Simulation summary

SiO2 on Si0.5Ge0.5(001) strained to Si, Si dangling bond (backed by two Si and one Ge, a model of the Pb1 centre) near the interface, 1.0 Å into the Si0.5Ge0.5 from interface 1, total charge 0, reaction: Si• + H2O → Si-OH + H | RPBE + transition-state theory with a kT/h prefactor (remark: one path at one site in one model; the released atom ends up bonded, not free; an end point may not be fully relaxed; the products have a lower arrangement; the end differs between HSE06 and r2SCAN; not checked against measurements) | base-10 logarithm of the reverse rate constant (s⁻¹) including zero-point energy at 125 °C 2.0 | base-10 logarithm of the reverse rate constant (s⁻¹) including zero-point energy at 400 °C 6.7
pristine Ta(110), Cl atom (bonded to 3 Ta of the surface; one of 5 alike) of reacted Si2Cl6 (split into ClSi (on Ta), 5 × Cl (on Ta) and Si (on Ta)), coverage 0.81 per nm² | r²SCAN ΔSCF on r²SCAN+rVV10 geometries (remark: its lab check passed, but had no case like this; other products may be lower) | binding energy of the Cl 2p3/2 photoemission line (zero at the Fermi level, calibrated using one measured line) 199.51 eV
α-quartz SiO2 (P3221), Hf on Si's site next to interstitial K, in its lowest form at each charge | HSE06 (remark: depends on the cell's size; not checked against measurements) | formation energy relative to the unstrained crystal at -1.5% hydrostatic volume strain, charge +1, Fermi energy at the valence band edge 157 meV | formation energy relative to the unstrained crystal at +1.5% hydrostatic volume strain, charge +1, Fermi energy at the valence band edge -141 meV | formation energy at -2% (001) biaxial strain relative to the unstrained crystal, charge state +1, Fermi level at the valence band maximum 443 meV | formation energy at +2% (001) biaxial strain relative to the unstrained crystal, charge state +1, Fermi level at the valence band maximum -357 meV | change in defect formation energy at -1% strain under uniaxial stress along [100] for charge state +1, most favorable orientation, Fermi level at the VBM 31 meV | change in defect formation energy at +1% strain under uniaxial stress along [100] for charge state +1, most favorable orientation, Fermi level at the VBM -129 meV
NiAl (CsCl structure) Σ3 (111)[1-10] STGB containing Mo substituted for Al, 3.52 solute atoms per nm² | r²SCAN + Landauer transport (remark: this method missed its lab check on pure metals' clean boundaries; may not be converged) | excess specific resistance relative to the clean boundary 0.402 fΩ m² | resistance–area product (RA) 1.10 fΩ m² | 1 − T̄ (T̄ = mean electron transmission probability) 54.3 % | Landauer conductance per unit area 0.4934 ×10¹⁵ S/m²